* C20H12Cl4N2 in P21/c: HSE calculated band gap 2.80 eV